First-principles data

Sb replacing Si (Sb_{Si}) in Si₃Ti₅ (P6₃/mcm, #193) (substitution level 1/18) was studied in GGA-PBEsol, where its DOS within ~0.4 eV of EF equals 0.721 states/eV per atom.

Fe₃Pt (P6₃/mmc, #194) was studied in r²SCAN, where its DOS within ~0.4 eV of EF equals 0.791 states/eV per atom, its spin polarisation in the vicinity of the Fermi level equals -65.39 % and its max. atomic spin moment ms equals 3.075 Bohr magnetons. Measurements on Fe3Pt (Cu3Au type, Pm-3m) find an ordered moment of 2.7 μB (for Fe, 4.2 K, atomically ordered).

Mg₅Si₃ (Fmmm, #69) was studied in HISS, where its DOS within ~0.4 eV of EF equals 0.216 states/eV per atom.

Within r2SCAN+D3(BJ), a neutral S-on-Se antisite defect (S_{Se}) (site 8 of 9) in SSe₉Sn₃Ti₂ (P1, #1) (30-atom supercell) is found to have a DOS within ~0.4 eV of EF of 0.302 states/eV per atom.

Within r²SCAN, Au₅Hg₂Pd₂ (C2/m, #12) is found to have a DOS within ~0.4 eV of EF of 0.320 states/eV per atom.

Within LAK, CaLiSi₂ (Pnma, #62) is found to have a DOS within ~0.4 eV of EF of 0.262 states/eV per atom.

PtAg2Cu3 (Pmmm) was studied in HISS, where its DOS within ~0.4 eV of EF equals 0.243 states/eV per atom.

CaFe₄Si₄Zr (P4/mmm, #123) was studied in r²SCAN (remark: doubtful: it relaxed to a cell whose proportions differ from the given one's by over 8%), where its DOS within ~0.4 eV of EF equals 0.455 states/eV per atom, its spin polarisation in the vicinity of the Fermi level equals -8.39 % and its max. atomic spin moment ms equals 2.566 Bohr magnetons.